compound  space group  theory  formation energy [eV/atom]
Ag5Au2  I4/mmm  r2SCAN meta-GGA  0.0